DFT results

At the HSE06 on r2SCAN geometries level, an O atom (bonded to 1 In and 2 Ga at 1.85 to 2.13 Å) in amorphous In-Ga-Zn oxide (In:Ga:Zn = 1:2:1) (defect-free, quenched sample 7) (remark: such values missed their lab check; a learned potential made the glass) shows a nuclear quadrupole coupling constant C_Q of ¹⁷O of 4.64 MHz.